Calculations on an O atom (neighbours In at 2.05 Å (which has 4 O), In at 2.11 Å (6 O), In at 2.13 Å (4 O); 2.97 Å from the defect) at an O vacancy holding one H (charge -1; as H on metal; the missing O was bonded to 2 In and 1 Ga; nearest metals In at 2.0 Å, In at 2.0 Å, In at 3.4 Å, In at 3.4 Å and In at 3.5 Å) in amorphous ternary oxide containing indium and gallium in a mole ratio of 3 to 1 with LAK ΔSCF on r2SCAN geometries (remark: not checked against measurements; a learned potential made the glass; metals trap two of the electrons, and in HSE06 such forms are almost never as stable as charge +1; without the cell's charged background, about 0.2 eV higher per unit of positive charge) yield a core-level O 1s binding-energy shift (relative to its element's mean in the defect-free film) of -0.72 eV.

Calculations on an O atom (in C4CoO4; bonded to C; O-C 1.18 Å) of reacted Co2(CO)8 (split into 2 × C4CoO4 (on Co and Si)) on pristine CoSi2(111) terminated by a complete Si–Co–Si triple layer (coverage 0.91 × 10¹⁴ cm⁻²) with PBEsol ΔSCF on r2SCAN+rVV10 geometries (remark: not checked against measurements; other products may be lower) yield a core-level O 1s binding-energy shift (relative to O bonded to C in gaseous Co2(CO)8, the mean over its unlike such atoms, after adding the adsorbate-free surface's work function) of -3.47 eV.

Calculations on an O atom (in C13H17HfO; bonded to C and Hf, and to Ru of the surface) of reacted Hf(MeCp)2Me(OMe) (split into C13H17HfO (on Ru) and CH3 (on Ru)) on bare Ru(0001) slab (coverage 0.63 × 10¹⁴ cm⁻²) with r2SCAN ΔSCF on r2SCAN+rVV10 geometries (remark: not checked against measurements; other products may be lower) yield a core-level O 1s binding-energy shift (relative to O bonded to C and Hf in gaseous Hf(MeCp)2Me(OMe), after adding the adsorbate-free surface's work function) of 0.30 eV, an initial-state part of the O 1s shift (relative to O bonded to C and Hf in gaseous Hf(MeCp)2Me(OMe), after adding the adsorbate-free surface's work function) of 2.62 eV and a final-state (screening) part of the O 1s shift (relative to O bonded to C and Hf in gaseous Hf(MeCp)2Me(OMe), after adding the adsorbate-free surface's work function) of -2.32 eV.

Calculations on a defect pair of Ga at the Zn position and a missing Zn atom in zinc oxide (charge -1, atom: O with 3 Zn at 1.88 to 1.89 Å, 2.1 Å from the defect) with HSE06 ΔSCF on r2SCAN geometries (remark: such values missed their lab check) yield a core-level O 1s binding-energy shift (relative to the perfect crystal) of -1.53 eV.

With HSE06 ΔSCF on r2SCAN geometries, we obtain for an O atom (neighbours Ga at 1.86 Å (which has 5 O), Ga at 2.05 Å (5 O), In at 2.13 Å (5 O); 1.92 Å from the defect) at an O vacancy (charge +2; the missing O was bonded to 3 Ga; nearest metals Ga at 1.8 Å, Ga at 2.1 Å, Ga at 2.3 Å, In at 2.8 Å and Ga at 3.3 Å) in non-crystalline In–Ga–Zn oxide with [In]:[Ga]:[Zn] = 1:4:1 (remark: not checked against measurements; a learned potential made the glass; includes a lasting rearrangement of the glass; without the cell's charged background, about 0.2 eV higher per unit of positive charge) a core-level O 1s binding-energy shift (relative to its element's mean in the defect-free film) of -0.14 eV.

Calculations on an O atom (neighbours Ga at 1.85 Å (which has 4 O), Ga at 1.88 Å (4 O), Ga at 1.89 Å (4 O)) in amorphous InGaZnO4 (cooled at 3 K/ps) (defect-free, quenched sample 5) with HSE06 ΔSCF on r2SCAN geometries (remark: not checked against measurements; a learned potential made the glass) yield a core-level O 1s binding-energy shift (relative to its element's mean in the defect-free film) of 0.60 eV.

Calculations on an O atom (in C3H9AlNO; bonded to C and Al; accepting 2 H bonds from N) of the adsorbed product of the step N-AlMe(OiPr)* + NH3 → N-Al(NH2)(OiPr)* + CH4 (earlier: AlMe2(OiPr) monomer binds at N-H and loses Me as CH4) on β-Si3N4 (0001) facet functionalized with NH2 at 6.0/nm² and NH at 6.0/nm² (coverage 0.67 × 10¹⁴ cm⁻²) with PBEsol ΔSCF on r2SCAN+rVV10 geometries (remark: not checked against measurements; the product may have lower forms) yield a core-level O 1s binding-energy shift (relative to O bonded to C and Al in gaseous AlMe2(OiPr)) of -1.94 eV.

With r2SCAN ΔSCF on r2SCAN+rVV10 geometries, we obtain for an O atom (bonded to C; 2.9 Å above the adsorbate-free surface's top heavy atom; one of 2 alike) of intact adsorbed Mo(CO)6 on clean (-111)-oriented monoclinic HfO2 surface (coverage 0.76 × 10¹⁴ cm⁻²) (remark: not checked against measurements) a core-level O 1s binding-energy shift (relative to O bonded to C in gaseous hexacarbonylmolybdenum) of -1.53 eV, an initial-state part of the O 1s shift (relative to O bonded to C in gaseous hexacarbonylmolybdenum) of -0.51 eV and a final-state (screening) part of the O 1s shift (relative to O bonded to C in gaseous hexacarbonylmolybdenum) of -1.02 eV.

With HSE06 ΔSCF on r2SCAN geometries, we obtain for an O atom (of a hydroxyl; neighbours Zn at 1.94 Å (which has 4 O), In at 2.13 Å (4 O); H at 1.023 Å; 1.02 Å from the defect) at interstitial H (charge -1; as a hydroxyl; nearest metals Zn at 2.5 Å, Ga at 2.6 Å, Zn at 2.6 Å, Zn at 2.6 Å and In at 2.7 Å) in non-crystalline In–Ga–Zn oxide with [In]:[Ga]:[Zn] = 3:1:2 (remark: a learned potential made the glass; it may ionize in a larger cell; metals trap two of the electrons, and in HSE06 such forms are almost never as stable as charge +1; includes a lasting rearrangement of the glass; without the cell's charged background, about 0.2 eV higher per unit of positive charge) a core-level O 1s binding-energy shift (relative to its element's mean in the defect-free film) of 0.37 eV.

Calculations on an O atom (bonded to 2 Si at 1.63 to 1.64 Å with an angle of 131°; 5.3 Å from the defect's centre; 1.6 Å into the amorphous SiO2 from the interface) at a regular Si-Si bond with added F (charge +1; 0.6 Å into the Si from the interface) in a stack of SiO2-covered Si(001) (model #3) with HSE06 ΔSCF (remark: atoms' shifts narrowly missed their lab check; one small model of the interface; the passivant doesn't stay bonded at the defect; the named bond stays whole, and another breaks) yield a core-level O 1s binding-energy shift (relative to the same atom without the defect) of 0.34 eV.

Calculations on an O atom (bonded to 1 Si at 1.66 Å and 2 Hf at 2.18 to 2.26 Å; 2.1 Å from the defect's centre; 0.1 Å into the amorphous SiO2 from the interface) at an O vacancy (charge +2; 0.5 Å into the monoclinic HfO2 from the interface) in a stack of monoclinic HfO2(001) on amorphous SiO2 with HSE06 ΔSCF (remark: atoms' shifts narrowly missed their lab check; one small model of the interface; atoms move off their sites; includes this model's interface dipole) yield a core-level O 1s binding-energy shift (relative to the mean line inside the monoclinic HfO2 without the defect) of 1.90 eV.

With PBEsol ΔSCF on r2SCAN+rVV10 geometries, we obtain for an O atom (bonded to C and Si, and to Si of the surface) of intact adsorbed SiMe3(OEt) on dried amorphous SiO2 surface with strained, exposed Si and a free OH density of 1.4 nm⁻² (coverage 0.69 × 10¹⁴ cm⁻²) (remark: not checked against measurements; one small patch, and a learned potential made the glass; the surface is metastable, as it has a lower form) a core-level O 1s binding-energy shift (relative to O bonded to C and Si in gaseous SiMe3(OEt)) of 2.18 eV.

With HSE06 ΔSCF, we obtain for an O atom (bonded to 3 Al at 1.79 to 1.82 Å; 4.6 Å into the amorphous Al2O3 from the interface) in a stack of amorphous Al2O3 on bixbyite In2O3(001) (remark: atoms' shifts narrowly missed their lab check; one small model of the interface; includes this model's interface dipole) a core-level O 1s binding-energy shift (relative to the mean line inside the bixbyite In2O3) of 0.66 eV.

Calculations on an added O atom (bonded to 4 Ti at 1.89 to 1.91 Å; 3.2 Å into the electrode from the electrode's outer plane against the amorphous HfO2) at interstitial O (3.2 Å into the electrode from the electrode's outer plane against the amorphous HfO2) in a stack of amorphous layers of HfO2 and SiO2 between TiN(001) contacts with 1.7 × 10¹⁴ cm⁻² of additional oxygen with r2SCAN ΔSCF (remark: atoms' shifts narrowly missed their lab check; one small model of the interface; the shift's zero is unsure by a few tenths of an eV; includes this model's interface dipole) yield a core-level O 1s binding-energy shift (relative to the mean line 3 to 5.5 Å from the metal in the amorphous HfO2 without the defect) of -0.81 eV.

Calculations on an O atom (neighbours In at 2.10 Å (which has 5 O), In at 2.17 Å (5 O), In at 2.27 Å (5 O), In at 2.39 Å (6 O); 2.72 Å from the defect) at an O vacancy (charge 0; the missing O was bonded to 4 In; nearest metals In at 2.0 Å, In at 2.0 Å, In at 2.4 Å, In at 2.7 Å and In at 4.0 Å) in In2O3 in the amorphous phase with LAK ΔSCF on r2SCAN geometries (remark: not checked against measurements; a learned potential made the glass; it may ionize in a larger cell) yield a core-level O 1s binding-energy shift (relative to its element's mean in the defect-free film) of 0.30 eV.

Calculations on substitutional O in diamond (carbon) (charge -2, atom: O with 2 C at 1.37 Å, part of the defect) with HSE06 ΔSCF on r2SCAN geometries (remark: such values missed their lab check) yield a core-level O 1s binding-energy shift (relative to interstitial O at charge 0) of -2.18 eV.